Calculated properties

Ge0.875Sn0.125/Si on Si0.875Sn0.125(110) was studied in HSE06 with spin–orbit coupling, where its valence band step from Si to Ge$_{0.875}$Sn$_{0.125}$ equals 1.01 eV and its calculated energy gap of Si equals 0.936 eV.
Within r2SCAN+rVV10, P4/mmm Ba2Nb5O9(001) on Ia-3 Gd2O3(110) is found to have a shortest interatomic distance across the interface of 2.02 Å and an interface dipole of 1.12 eV.
Within r2SCAN+rVV10 with HSE06 band edges, a NaBr (100)/TiNiSn (100) stack is found to have a valence band step from TiNiSn to NaBr of -4.18 eV and a conduction band step from TiNiSn to NaBr of 0.567 eV.
rhombohedral CdCl2(0001) on top of cubic Tl2PtCl6(111) was studied in r2SCAN+rVV10 with HSE06 band edges, where its valence band step from Tl$_{2}$PtCl$_{6}$ to CdCl$_{2}$ equals -1.46 eV and its conduction band step from Tl$_{2}$PtCl$_{6}$ to CdCl$_{2}$ equals 0.845 eV.
Within r2SCAN+rVV10, CuInS$_{2}$ (101) on an InGaO$_{3}$ (11$\bar{2}$0) substrate is found to have an interfacial work of separation of 0.982 J m-2, a shortest interatomic distance across the interface of 2.00 Å and an interface dipole of 1.10 eV.
Within r2SCAN+rVV10, ZnO (10$\bar{1}$0) on a rhombohedral Ga$_{2}$O$_{3}$ (10$\bar{1}$1) substrate, coincidence cell 3 is found to have an interfacial work of separation of 1.75 J m-2, a shortest interatomic distance across the interface of 1.89 Å and an interface dipole of -1.29 eV.
Fm-3m BaS(100) on Fm-3m MnO(100) was studied in r2SCAN+rVV10, where its interfacial work of separation equals 0.680 J m-2, its shortest interatomic distance across the interface equals 2.75 Å and its interface dipole equals -1.16 eV.
Rh (110) on a MgO (100) substrate, coincidence cell 2 was studied in r2SCAN+rVV10 (remark: this method failed a lab check: work of separation), where its interfacial work of separation equals 1.21 J m-2.
a MnPS$_{3}$ (001)/NiPS$_{3}$ (001) stack was studied in r2SCAN+rVV10 with HSE06 band edges, where its valence band step from NiPS$_{3}$ to MnPS$_{3}$ equals 0.271 eV and its conduction band step from NiPS$_{3}$ to MnPS$_{3}$ equals 0.265 eV.
Within r2SCAN+rVV10, BaAl$_{2}$O$_{4}$ (0001) on a ScAlO$_{3}$ (110) substrate is found to have an interfacial work of separation of 2.65 J m-2, a shortest interatomic distance across the interface of 1.73 Å and an interface dipole of -0.821 eV.
Within r2SCAN+rVV10, TaC (100) on a LaCd (100) substrate is found to have an interfacial work of separation of 2.06 J m-2, a shortest interatomic distance across the interface of 2.62 Å and a work function of TaC minus that of LaCd of 0.707 eV.
Within r2SCAN+rVV10, Cu (100) on a tetragonal ZrO$_{2}$ (001) substrate (remark: this method failed a lab check: work of separation) is found to have an interfacial work of separation of 1.15 J m-2.
Within r2SCAN+rVV10 with HSE06 band edges, Fm-3m NaF(100) on P212121 BeO2H2(001) is found to have a valence band step from BeO$_{2}$H$_{2}$ to NaF of -0.836 eV and a conduction band step from BeO$_{2}$H$_{2}$ to NaF of 0.397 eV.
Within r2SCAN+rVV10 with HSE06 band edges, the Ir (100)/orthorhombic SrZrO$_{3}$ (101) contact, coincidence cell 2 (remark: this method failed a lab check: a barrier's change between two metals on one substrate) is found to have a φ$_{Bn}$ of 2.46 eV and a φ$_{Bp}$ of 2.84 eV.
4H SiC (11$\bar{2}$0) on a hexagonal GaN (11$\bar{2}$0) substrate, coincidence cell 2 was studied in r2SCAN+rVV10, where its interfacial work of separation equals 4.34 J m-2, its shortest interatomic distance across the interface equals 1.79 Å and its interface dipole equals 0.897 eV.
CaCdZrTiO6 [P42] was studied in DFT-r2SCAN, where its mean atomic volume equals 12.0 Å^3/atom.